First-principles data

According to DFT-r2SCAN, TiAgB (Cmcm) ((100) in-plane biaxial strain of +1.2%) has a volume of 13 Å³/atom.